Calculated properties

## CuAlSSe in R3m, (112̄0) plane strained biaxially by -2.25%
LDA results
energy relative to the unstrained cell: 8.521 meV/atom
mean in-plane stress, positive in tension: -3.091 GPa